First-principles data

monoclinic Mg2BN2Br in C2/c, for T = 600 K
functional: r²SCAN
cubic anharmonicity of the forces at classical thermal amplitudes as a percentage of the harmonic term: 21
four-phonon scattering as a percentage of all scattering of heat-carrying phonons: 27
wave-like tunneling share of κ_L in percent: 19

monoclinic Zn2Sn3O8 in C2/m
functional: r²SCAN
remark: without LO-TO splitting
highest Γ-point phonon frequency: 649 cm⁻¹

orthorhombic ordered ZrSe1.5S0.5 in Pmn21
functional: r²SCAN and r²SCAN+rVV10
highest infrared-active longitudinal optical mode frequency: 311 cm⁻¹

orthorhombic strontium tellurate in Pbcn
functional: r²SCAN
average on-site force constant of Sr: 106 N/m
average on-site force constant of Te: 757 N/m
average on-site force constant of O: 231 N/m

half-Heusler VCoSn in F-43m
functional: r²SCAN with spin–orbit coupling
remark: The undoped crystal's own electrons and holes change the coefficient by 10 μV/K or more up to 10¹⁸ per cm³ at 600 K and up to 10¹⁹ at 900 K, and the second set's often at heavier doping and lower temperature too. Those values hang on the gap, and on giving electrons and holes the same relaxation time
ratio of electrical conductivity to relaxation time at 600 K without doping: 0.0062 ×10¹⁸ per Ω m s
ratio of electrical conductivity to relaxation time at 900 K without doping: 0.17 ×10¹⁸ per Ω m s

fluorite zirconium(IV) oxide
functional: r²SCAN
highest infrared-active longitudinal optical mode frequency: 665 cm⁻¹
lab value: zone-centre LO phonon = 680 cm⁻¹ (fluorite)

cadmium germanium diphosphide chalcopyrite
functional: r²SCAN
large-polaron binding energy for holes: 6 meV
large-polaron binding energy for electrons: 4 meV

BaSr2CaSb2O in I4mm
functional: r²SCAN+rVV10
average frequency weighted by the Ba partial VDOS: 82 cm⁻¹
average frequency weighted by the Sr partial VDOS: 125 cm⁻¹
average frequency weighted by the Ca partial VDOS: 140 cm⁻¹
average frequency weighted by the Sb partial VDOS: 94 cm⁻¹
average frequency weighted by the O partial VDOS: 308 cm⁻¹

triclinic CaGe2O5
functional: r²SCAN
average on-site force constant of Ca: 134 N/m
average on-site force constant of Ge: 502 N/m
average on-site force constant of O: 266 N/m

orthorhombic K3LiP2O7 in C2221, n-type carriers
functional: HSE06 with spin–orbit coupling
peak thermoelectric power factor per relaxation time at 300 K: 3.0 ×10¹⁰ W/(m K² s)
peak thermoelectric power factor per relaxation time at 600 K: 8.6 ×10¹⁰ W/(m K² s)
peak thermoelectric power factor per relaxation time at 900 K: 15 ×10¹⁰ W/(m K² s)

SrCo3(P2O7)2 in P21/c, at 600 K
functional: r²SCAN+U
cubic anharmonicity of the forces at classical thermal amplitudes as a percentage of the harmonic term: 19
four-phonon scattering as a percentage of all scattering of heat-carrying phonons: 12
wave-like tunneling share of κ_L in percent: 36

orthorhombic CuInSeS in I212121
functional: r²SCAN
average on-site force constant of Cu: 56 N/m
average on-site force constant of In: 140 N/m
average on-site force constant of Se: 130 N/m
average on-site force constant of S: 136 N/m

monoclinic Cu2GaAlSe2S2 in C2
functional: r²SCAN
highest infrared-active longitudinal optical mode frequency: 441 cm⁻¹

hexagonal molybdenum(III) iodide in P63/mcm, for T = 600 K
functional: r²SCAN+U+rVV10
κ_L along a: 0.27 W/(m·K)
κ_lat (b axis): 0.27 W/(m·K)
lattice part of the thermal conductivity along c: 2.9 W/(m·K)

cubic Si3As4 in P-43m
functional: r²SCAN
specific heat capacity at constant volume c_V (T = 298 K): 0.401 J/(g K)

orthorhombic CsLaZnTe3 in Cmcm, holes in the valence band
functional: HSE06 with spin–orbit coupling
300 K Seebeck coefficient when doped to 1e+18 carriers per cubic centimeter: 454 uV/K
300 K Seebeck coefficient when doped to 1e+19 carriers per cubic centimeter: 264 uV/K
300 K Seebeck coefficient when doped to 1e+20 carriers per cubic centimeter: 118 uV/K
300 K Seebeck coefficient when doped to 1e+21 carriers per cubic centimeter: 34 uV/K

C6H8CdCl2N2 in P21/m
functional: r²SCAN+rVV10
average on-site force constant of N: 767 N/m
average on-site force constant of H: 249 N/m
average on-site force constant of Cd: 105 N/m
average on-site force constant of C: 791 N/m
average on-site force constant of Cl: 54 N/m

Ti2SnC MAX phase in P63/mmc
functional: PBEsol with spin–orbit coupling
Tc with μ* = 0.10: 0.00 K
Tc with μ* = 0.16: 0.00 K

rhombohedral YAuO2 in R-3m, n-type carriers
functional: r²SCAN with spin–orbit coupling
600 K Seebeck coefficient when doped to 1e+18 carriers per cubic centimeter: -595 uV/K
600 K Seebeck coefficient when doped to 1e+19 carriers per cubic centimeter: -397 uV/K
600 K Seebeck coefficient when doped to 1e+20 carriers per cubic centimeter: -208 uV/K
600 K Seebeck coefficient when doped to 1e+21 carriers per cubic centimeter: -70 uV/K

Ba2SrCaSb2O in Immm
functional: r²SCAN and r²SCAN+rVV10
total (electronic + ionic) dielectric constant: 21.5

orthoferrite EuFeO3 in Pnma
functional: PBEsol+U
total (electronic + ionic) dielectric constant: 29.2

BaSn2O3 in C2/c
functional: HSE06 with spin–orbit coupling
ratio of electrical conductivity to relaxation time along the highest-conductivity axis at 900 K without doping: 0.00036 ×10¹⁸ per Ω m s
second-largest eigenvalue of the σ/τ tensor at zero doping and 900 K: 0.00033 ×10¹⁸ per Ω m s
undoped σ/τ along the least conducting axis at 900 K: 0.00025 ×10¹⁸ per Ω m s

orthorhombic CaRuO4 in Pbcn
functional: HSE06
ion-clamped dielectric constant: 4.58
optical index n: 2.14
optical anisotropy Δn: 0.294
normal-incidence reflectivity from ε_∞: 0.132
electronic polarisability: 10.3 Å³ per formula unit

fergusonite YNbO4 in C2/c, electrons
functional: HSE06 with spin–orbit coupling
900 K Seebeck coefficient when doped to 1e+18 carriers per cubic centimeter: -800 uV/K
900 K Seebeck coefficient when doped to 1e+19 carriers per cubic centimeter: -602 uV/K
900 K Seebeck coefficient when doped to 1e+20 carriers per cubic centimeter: -404 uV/K
900 K Seebeck coefficient when doped to 1e+21 carriers per cubic centimeter: -210 uV/K

V2OF5 in P1
functional: r²SCAN+U
atomic volume: 12.5 Å3/atom

tetragonal Ba2YFe3O8 in P4/mmm, for T = 600 K
functional: r²SCAN+U
median MFP of heat-carrying phonons: 6.2 nm
median group velocity of heat-carrying phonons: 3.0 km/s
median τ of heat-carrying phonons: 2.3 ps

alpha-sodium disulphide, holes in the valence band
functional: HSE06 with spin–orbit coupling
900 K Seebeck coefficient when doped to 1e+18 carriers per cubic centimeter: 748 uV/K
900 K Seebeck coefficient when doped to 1e+19 carriers per cubic centimeter: 550 uV/K
900 K Seebeck coefficient when doped to 1e+20 carriers per cubic centimeter: 354 uV/K
900 K Seebeck coefficient when doped to 1e+21 carriers per cubic centimeter: 173 uV/K

triclinic Ag3Mn(PO4)2 in P-1
functional: HSE06
ion-clamped dielectric constant: 3.86
optical index n: 1.97
optical anisotropy Δn: 0.113
normal-incidence reflectivity from ε_∞: 0.106
electronic polarisability: 19.9 Å³ per formula unit

triclinic Sr2CrN3 in P-1, for T = 300 K
functional: r²SCAN
50% quantile of the κ_L-weighted phonon frequency distribution for a 100 nm grain size: 72 cm⁻¹
90% quantile of the κ_L-weighted phonon frequency distribution for a 100 nm grain size: 219 cm⁻¹

Sr2CaP2 in Cmc21, electrons
functional: HSE06 with spin–orbit coupling
peak thermoelectric power factor per relaxation time at 300 K for a thermopower magnitude of 100 μV/K or more: 3.3 ×10¹⁰ W/(m K² s)
peak thermoelectric power factor per relaxation time at 600 K for a thermopower magnitude of 100 μV/K or more: 11 ×10¹⁰ W/(m K² s)

B-divanadium pentoxide in C2/c, holes in the valence band
functional: r²SCAN with spin–orbit coupling
600 K Seebeck coefficient when doped to 1e+18 carriers per cubic centimeter: 738 uV/K
600 K Seebeck coefficient when doped to 1e+19 carriers per cubic centimeter: 540 uV/K
600 K Seebeck coefficient when doped to 1e+20 carriers per cubic centimeter: 344 uV/K
600 K Seebeck coefficient when doped to 1e+21 carriers per cubic centimeter: 166 uV/K

tetragonal YAgTe2 in P-421m
functional: HSE06 with spin–orbit coupling
Seebeck coefficient at zero doping and T = 900 K: 99 uV/K